Calculations on Zr on N's site in free-standing monolayer ZrNCl (β) with r²SCAN+rVV10 (remark: the same atoms are lower as another defect; such values missed their lab check) yield a transition level above valence band (+2/+1) of 1.00 eV, a transition level below conduction band (+2/+1) of 1.19 eV and a transition level relative to the vacuum level (+2/+1) of -5.95 eV.
Calculations on the reaction Ru(acac)3* → Ru(acac)2* + acac* on Ru(10-15) (acac: acetylacetonate) with rev-vdW-DF2 (remark: this method missed its lab check; the barrier may be too low, as DFT didn't follow the whole path; the barrier may be far too high, as the path may not begin at the reactant's lowest pose) yield an activation barrier from the adsorbed reactant of 0.64 eV and an energy of the transition state relative to the gas-phase reactant of -4.96 eV.
With PBEsol ΔSCF on r²SCAN+rVV10 geometries, we obtain for a Cl atom (bonded to Si of the surface) of reacted BCl3 (split into BCl2 (on N and Si) and Cl (on Si)) on bare β-Si3N4(0001) (coverage 0.67 per nm²) (remark: not checked against measurements; the surface is metastable, as it has a lower form; other products may be lower) a core-level Cl 2p3/2 binding-energy shift (relative to Cl bonded to B in gaseous BCl3) of -1.67 eV.
Calculations on a substitutional As dopant neighboring a Si interstitial (As_Si–Si_i) in elemental silicon-I (charge +1, C1 but nearly Cs symmetry) with DFT (r2SCAN) (remark: the structure may be metastable in r2SCAN; further local modes may be missing) yield a bond length Si-Si (the shortest at the defect, 64-site cell, one k-point) of 2.300 Å and a net spin moment of 0 μB.
Calculations on an O atom (bonded to 4 In; to 3 In without the defect; 2.72 Å from the defect) at an O vacancy holding two H (charge +2; as one H on metal and a hydroxyl; the missing O was bonded to 3 In and 1 Zn; nearest metals In at 1.9 Å, In at 2.3 Å, Zn at 2.6 Å, In at 2.8 Å and In at 3.4 Å) in a-In–Ga–Zn–O with cation ratio In:Ga:Zn = 10:1:1 with HSE06 on r²SCAN geometries (remark: such values missed their lab check; a learned potential made the glass) yield a quadrupole coupling C_Q of ¹⁷O of -2.37 MHz.
Calculations on gaseous BH2(PH3)⁺ (singlet, cation of: dihydrido(phosphine)boron) with ωB97X-D3(BJ) yield a B-H distance (center to ligand) of 1.183 Å, a B-P distance of 1.963 Å, a H-B-H angle of 127 degrees and a H-B-P angle of 116 degrees.
Calculations on the gas-phase dissociative electron attachment e⁻ + CH3CF=CH2 → CH3CFCH⁻ (as loosely held pieces) + H (parent molecule: 2-fluoropropene) with CCSD(T)//ωB97X-D3(BJ) (remark: not checked against measurements) yield a thermochemical threshold energy at 0 K of 2.82 eV.
With PBE0-D3(BJ), we obtain for the gas-phase reaction Al(CH3)2Cl → Al(CH3)Cl + CH3 (remark: not checked against measurements) a reaction enthalpy at 298 K of 333.0 kJ/mol and a reaction entropy at 298 K and 1 bar of 144 J/(mol K).
With ωB97M-V//ωB97X-D3(BJ), we obtain for gaseous Pt(acac) (name: (acetylacetonato)platinum) a Pt 6s share of the extra electron's orbital in the relaxed anion of 78 %, a O 2p share of the extra electron's orbital in the relaxed anion of 5 %, a share of the extra electron's orbital in the relaxed anion that lies outside the free atoms' occupied shells of 12 % and a root-mean-square radius of the extra electron's orbital in the relaxed anion of 2.0 Å.
Calculations on the ionizing collision of an electron with a free IrCl3(OH) molecule producing IrCl2(OH) + Cl⁺ + 2e with r²SCAN-D4//ωB97X-D3(BJ) (remark: not checked against measurements; a ground state's spin is unsure) yield a thermochemical threshold energy at 0 K of 15.89 eV.
With RPBE-D3//r²SCAN+rVV10, we obtain for adsorbed C2H4 on 4H-SiC(0001):OH with every surface Si site bearing one OH (coverage 1.02 per nm², intact) (remark: not checked against measurements; an idealized termination) an adsorption energy (negative if bound) of -0.22 eV.
Calculations on ScBr3 on the Sc/Si-terminated ScSi(010) surface (c < a < b setting) with detailed balance with unit sticking on optB88-vdW//rev-vdW-DF2 (remark: the same calculation in rev-vdW-DF2 missed its lab check on binding energies; the program warned about an electronic state) yield a log10 of the desorption rate constant in s⁻¹ (200 °C) of -25.9, a log10 of the desorption rate constant in s⁻¹ (300 °C) of -18.4 and a log10 of the desorption rate constant in s⁻¹ (400 °C) of -13.1.
Calculations on the band of the umbrella of CH3 bonded to O (mixed with the antisymmetric deformation of CH3 bonded to O; 3 modes per cell) at the reacting site after the step O-H* + Si(nPr)(OMe)3 → O-Si(nPr)(OMe)2* + MeOH on SiO2(101) (α-cristobalite, 4.9 single silanols/nm²) (1.6 nm² cell) with r²SCAN+rVV10 (remark: such values missed their lab check in r2SCAN+rVV10; the product may have lower forms) yield a harmonic wavenumber (intensity-weighted mean) of 1475 cm-1 and a harmonic wavenumber with D in place of H of 1088 cm-1.
Calculations on interstitial H in zinc-blende GeSi (F-43m) (ordered model, charge +1, no free-carrier scattering, 1e20 defects/cm³) with r²SCAN + T-matrix and Boltzmann transport (remark: this method missed its lab check on dopants that give free carriers; the real, disordered material conducts heat much less well; rough, as an atom is too loosely held to be harmonic) yield a lattice thermal conductivity at 300 K (with only the defect's force-constant change, as if it had no mass) of 88.9 W/(m K).
Calculations on O vacancy in the vicinity of the a-InGa3Zn2O8/a-Al2O3 interface (1.7 Å into the amorphous InGa3Zn2O8 from interface 2, total charge 0, reaction: the O vacancy + H2 → 2 H on its cations) with hybrid DFT (HSE06) (remark: one path at one site in one model; an end point may not be fully relaxed; not checked against measurements) yield an energy of the initial state relative to the neutral site alone and H2 in the gas of 0.59 eV, an energy of the transition state relative to the neutral site alone and H2 in the gas of 1.78 eV and an energy of the final state relative to the neutral site alone and H2 in the gas of 0.48 eV.
With r²SCAN-D4//ωB97X-D3(BJ), we obtain for the oxidative addition reaction Mo(CO)5 + HI → MoHI(CO)5 in the gas phase (remark: the same calculation in ωB97M-V missed its lab check on transition metals' reaction enthalpies) a reaction enthalpy at 298 K of -89.2 kJ/mol.